Task: estimate the r²SCAN result for Ca4HgCdPb2 in R-3m, rhombohedral.
Answer: electronic density of states at the Fermi level N(E_F) 0.12 per eV per atom

Task: estimate the HSE06 result for Ag3AuS2 in R32.
Answer: calculated E_g 2.09 eV

Q: What does r2SCAN+rVV10 give for CaAu2Bi2 in P21/m, monoclinic?
A: The 5d orbital population per Au atom (occupied states) is 9.7, the E_F-referenced center of mass of the occupied Au 5d partial DOS is -4.94 eV, the 6s orbital population per Bi atom (occupied states) is 1.9, the E_F-referenced center of mass of the occupied Bi 6s partial DOS is -11.31 eV, the 6p orbital population per Bi atom (occupied states) is 3.7 and the E_F-referenced center of mass of the occupied Bi 6p partial DOS is -3.11 eV.

Q: What does r2SCAN shifted to the HSE06 gap give for La(OH)2I in P21/m, monoclinic?
A: The threshold energy for direct absorption of 1 per micrometer is 4.42 eV, the calculated absorption edge offset above E_g is 0.26 eV, the threshold energy for direct absorption of 10 per micrometer is 4.94 eV, the α at 589 nm (direct transitions only) is 0.00 per μm and the ideal PCE at 0.5 μm absorber thickness (direct transitions only) is 0.0 %.

Q: What does r2SCAN+rVV10 give for Ce(H2PO2)3·H2O in P-1?
A: The 5d orbital population per Ce atom (occupied states) is 1.0, the VBM-referenced center of mass of the occupied Ce 5d partial DOS is -6.60 eV, the 4f orbital population per Ce atom (occupied states) is 1.2, the VBM-referenced center of mass of the occupied Ce 4f partial DOS is -0.33 eV, the 1s orbital population per H atom (occupied states) is 0.8 and the VBM-referenced center of mass of the occupied H 1s partial DOS is -6.90 eV.

Q: What does r²SCAN give for CaMgAu2Zn2 in P-3m1, trigonal?
A: The formation energy is -0.56 eV/atom.

Q: What does r²SCAN give for RbNaNiAs2 in Cmcm, orthorhombic?
A: The incompressibility is 29 GPa.

Q: What does r2SCAN shifted to the HSE06 gap give for AuSbO4 in C2/c?
A: The threshold energy for direct absorption of 1 per micrometer is 3.83 eV, the calculated absorption edge offset above E_g is 0.08 eV, the threshold energy for direct absorption of 10 per micrometer is 3.90 eV, the α at 589 nm (direct transitions only) is 0.00 per μm and the ideal PCE at 0.5 μm absorber thickness (direct transitions only) is 0.2 %.